Simulation summary

We ran r²SCAN on Na2LiLu3S6 (C2/m) (remark: doubtful) and found that its electron effective mass m* is 0.49 m_e.

We ran PBEsol on V2MoSi2 (P4/mbm) and found that its V/N is 13.2 Å3/atom.

When InBi2O4Br (P4/mmm) is calculated with HSE06 (remark: without LO-TO splitting), the highest phonon wavenumber at q = 0 (without LO–TO splitting) is 566 cm-1.

We ran r²SCAN+D3(BJ) on AuCuSi (F-43m) and found that its V/N is 15.7 Å3/atom.

We ran r²SCAN+SOC on ZnPd2Cu (Fm-3m) (+0.8% biaxial strain in the (110) plane) and found that its V/N is 13.6 Å3/atom.

When Cr3Si (Pm-3n) (-1.2% biaxial strain in the (110) plane) is calculated with r²SCAN, the density of states within about 0.2 eV of the Fermi energy is 0.639 states/eV per atom, the E(ε) − E(0) is 5.622 meV atom⁻¹ and the ⟨σ∥⟩ (tension positive) is -6.856 GPa.

We ran r²SCAN on SrBiO3 (R3) and found that its highest zone-center phonon frequency of the computed cell is 585.3 cm-1.

When CsRbBr2 (R-3m) (at 3 GPa) is calculated with PBEsol, the lowest optical-branch frequency at the BZ center (negative for an imaginary mode) is 72.73 cm-1, the ε∞ (isotropic average) is 2.874, the static refractive index n(0) averaged over directions is 1.695 and the refractive index difference ne − no is 0.007.

We ran r²SCAN on RbKNb2O6 (I4mm) and found that its highest zone-center phonon frequency of the computed cell is 883.2 cm-1.

We ran MACE-MPA-0 (machine-learned potential) on Rb3KCu4O4 (Imm2) and found that its formation energy is -1.06 eV atom⁻¹.

When ZrCuAl (P63/mmc) is calculated with vdW-DF3-opt1, the calculated energy gap is 0.00 eV.

When Mn2Fe4Al3In3 (I4/mmm) is calculated with PBEsol+SOC, the density of states within about 0.4 eV of the Fermi energy is 1.039 states/eV per atom, the largest atomic spin magnetic moment is 2.503 μ_B and the largest absolute orbital contribution to an atom's magnetic moment is 0.068 μ_B.

We ran HSE06 on InPd5As (P4/mmm) and found that its V/N is 16.1 Å3/atom.

We ran r²SCAN on HP-Bi2O3 (biaxially strained by +1.6% in the (0001) plane) and found that its E(ε) − E(0) is 2.765 meV atom⁻¹ and its ⟨σ∥⟩ (tension positive) is 1.627 GPa.

We ran PBEsol on Cu3PSe4 (P-43m) and found that its Poisson's ratio (Voigt–Reuss–Hill average) is 0.355, its polycrystalline P-wave velocity is 4.357 km s⁻¹, its transverse sound velocity vt of the polycrystalline aggregate is 2.067 km s⁻¹ and its Debye temperature from elastic constants is 254.2 K.

We ran TASK on In3AlP2As2 (P3m1) (uniaxial strain ε = -4.5% along [1-100]) and found that its calculated min. direct gap is 1.305 eV.